Simulation summary

With hybrid DFT (HSE06), we obtain for ZrO2:(In,Ta) in the polar Pca2₁ phase, on 6.25% and 6.25% of cation sites respectively (zero pressure, one Zr28In2Ta2O64 SQS) (remark: not checked against measurements) an average high-frequency dielectric constant ε∞ of 4.69.

Calculations on vacancy-compensated Sm-doped Pca2₁ HfO2, Sm on 12.5% of cation sites and vacancies on 3.12% of O sites (zero pressure, one Hf28Sm4O62 SQS) with hybrid DFT (HSE06) (remark: not checked against measurements) yield an average high-frequency dielectric constant ε∞ of 4.32.

With r²SCAN+rVV10, we obtain for t-ZrO2:La (P42/nmc) with 6.25% La on the cation sublattice and 1.56% charge-compensating V_O on the O sublattice (zero pressure, one Zr30La2O63 SQS) (remark: not checked against measurements) an average high-frequency dielectric constant ε∞ of 5.05.

Calculations on t-Hf0.5Zr0.5O2:Gd (P42/nmc) with 12.5% Gd on the cation sublattice and 3.12% charge-compensating V_O on the O sublattice (+2% biaxial strain relative to the polar phase's (001) plane, lowest-energy orientation for this phase, one Hf14Zr14Gd4O62 SQS cell) with DFT (r2SCAN) (remark: not checked against measurements; the tetragonal cell is distorted, and is tetragonal only on average) yield an average high-frequency dielectric constant ε∞ of 4.71.

Calculations on Hf0.5Zr0.5O2 (polar orthorhombic, Pca2_1) co-doped with Al on 12.5% and Si on 6.25% of cation sites, with charge-compensating vacancies on 3.12% of the O sublattice (zero pressure, one Hf13Zr13Al4Si2O62 SQS) with DFT (PBEsol) (remark: not checked against measurements) yield an average high-frequency dielectric constant ε∞ of 4.98.

With DFT (LDA), we obtain for tetragonal ZrO2 (P42/nmc) (polar-phase (101) in-plane lattice, ε∥ = +3%, this phase in its lowest-energy epitaxial orientation) (remark: not checked against measurements; the tetragonal cell is distorted, and is tetragonal only on average) an average high-frequency dielectric constant ε∞ of 5.48.

With DFT (LDA), we obtain for tetragonal (P42/nmc) HfO2 with Ta on 12.5% of the cation sites and compensating vacancies on 3.12% of the cation sites (stress-free, one quasi-random Hf27Ta4O64 cell) (remark: not checked against measurements; the tetragonal cell is distorted, and is tetragonal only on average) an average high-frequency dielectric constant ε∞ of 5.27.

With hybrid DFT (HSE06), we obtain for polar orthorhombic (Pca21) HfO2 with Bi on 6.25% of the cation sites and compensating vacancies on 1.56% of the O sites (stress-free, one quasi-random Hf30Bi2O63 cell) (remark: not checked against measurements) an average high-frequency dielectric constant ε∞ of 4.51.

Calculations on (Ga, Ta) co-doped monoclinic HfO2 (P21/c) with 12.5% Ga and 12.5% Ta on the cation sites (zero pressure, one Hf24Ga4Ta4O64 SQS) with hybrid DFT (HSE06) (remark: not checked against measurements) yield an average high-frequency dielectric constant ε∞ of 4.35.

With DFT (PBEsol), we obtain for ZrO2 (polar orthorhombic, Pca2_1) co-doped with La on 3.12% and Gd on 3.12% of cation sites, with charge-compensating vacancies on 1.56% of the O sublattice (zero pressure, one Zr30LaGdO63 SQS) (remark: not checked against measurements) an average high-frequency dielectric constant ε∞ of 5.46.

Calculations on P42/nmc tetragonal ZrO2 containing 3.12% zinc and 3.12% tungsten on the metal sites (zero pressure, one Zr30ZnWO64 SQS) with DFT (LDA) (remark: not checked against measurements) yield an average high-frequency dielectric constant ε∞ of 5.62.

Calculations on t-Hf0.5Zr0.5O2:Sr (P42/nmc) with 3.12% Sr on the cation sublattice and 1.56% charge-compensating V_O on the O sublattice (+1% biaxial strain relative to the polar phase's (111) plane, lowest-energy orientation for this phase, one Zr16Hf15SrO63 SQS cell) with DFT (r2SCAN) (remark: not checked against measurements; the tetragonal cell is distorted, and is tetragonal only on average) yield an average high-frequency dielectric constant ε∞ of 4.84.